Computed values

DFT (r2SCAN) predicts that the yttrium carbide Y4C3 (I-43d, #220) (T/K = 300) has a frequency below which heat is carried (50%) of 92 cm-1 and a frequency below which heat is carried (90%) of 211 cm-1.
DFT (r2SCAN) gives the La-Sn compound LaSn (Cmcm, #63) a highest phonon frequency of 143 cm-1, a mean phonon frequency of 99 cm-1, a Debye temperature of the mean phonon frequency of 189 K, a widest phonon gap of 0 cm-1, a zero point energy of 18.4 meV/atom and an isochoric specific heat at 298 K of 0.190 J/(g K).
r2SCAN with spin–orbit coupling gives n-type conduction in Ag2MgSiS4 (I-42m, #121) a Seebeck coefficient at 900 K (doping 1e+18 per cm³) of -466 μV/K, a Seebeck coefficient at 900 K (doping 1e+19 per cm³) of -272 μV/K and a Seebeck coefficient at 900 K (doping 1e+20 per cm³) of -108 μV/K.
HSE06 with spin–orbit coupling predicts that hole carriers in barium tantalum sulfide Ba3Ta2S8 (P2/m, #10) has a Seebeck coefficient at 300 K (doping 1e+18 per cm³) of 482 μV/K, a Seebeck coefficient at 300 K (doping 1e+19 per cm³) of 287 μV/K, a Seebeck coefficient at 300 K (doping 1e+20 per cm³) of 113 μV/K and a Seebeck coefficient at 300 K (doping 1e+21 per cm³) of 31 μV/K.
r2SCAN with spin–orbit coupling gives n-type conduction in copper niobium fluoride CuNbF6 (Fm-3m, #225) (remark: The undoped crystal's own electrons and holes change the coefficient by 10 μV/K or more up to 10²⁰ per cm³ at 600 K and up to 10²¹ at 900 K, and the second set's often at heavier doping and lower temperature too. Those values, of which some even have their sign reversed, hang on the gap, and on giving electrons and holes the same relaxation time. r2SCAN usually makes a gap too narrow. HSE06 gives these bands a gap of 1.89 eV; The electrons are so heavy that they may hop rather than move in bands, which the calculation assumes) a Seebeck coefficient at 900 K (doping 1e+18 per cm³) of 299 μV/K, a Seebeck coefficient at 900 K (doping 1e+19 per cm³) of 294 μV/K, a Seebeck coefficient at 900 K (doping 1e+20 per cm³) of 229 μV/K and a Seebeck coefficient at 900 K (doping 1e+21 per cm³) of -197 μV/K.
r2SCAN+rVV10 gives Ba2SiS4 (P21/m, #11) a volume of 26.6 Å³/atom.
DFT (r2SCAN) predicts that the thallium vanadium oxide Tl3VO4 (Imm2, #44) has a mean on site force constant (Tl) of 44 N/m, a mean on site force constant (V) of 743 N/m and a mean on site force constant (O) of 186 N/m.
DFT (r2SCAN) predicts that the europium iridium phosphide EuIr2P2 (P3221, #154) has a rms displacement along one axis at 0 K (Eu) of 0.036 Å, a rms displacement along one axis at 0 K (Ir) of 0.029 Å and a rms displacement along one axis at 0 K (P) of 0.043 Å.